Calculated properties

MnScAsO (P4/nmm), -0.5% biaxial strain in the (001) plane by r2SCAN => lattice constant a 3.790 Å, lattice constant c 8.534 Å, density 5.170 g/cm³, mean distance to the nearest neighbour 2.300 Å, shortest distance from As to its first shell of neighbours 2.485 Å, longest distance from As to its first shell of neighbours 2.485 Å
TiAl3-type Ni3Ta, +2.4% biaxial strain in the (100) plane, other dimensions held by PBEsol => lowest optical phonon at the zone centre (negative if imaginary) 149.2 cm⁻¹